Simulation summary

harmonic transition-state theory on rev-vdW-DF2 predicts that hydrogen transfer from adsorbed BH2N(C(CH3)(NCH3))(CH3) to the Ru(10-15) surface leaving adsorbed BHN(C(CH3)(NCH3))(CH3) (remark: this method missed its lab check on barriers) has a log10 of the forward rate constant in s⁻¹ at 200 °C of 12.3, a log10 of the forward rate constant in s⁻¹ at 300 °C of 12.4, a log10 of the forward rate constant in s⁻¹ at 400 °C of 12.5 and a reactive sticking coefficient at 300 °C (log10) of 0.0.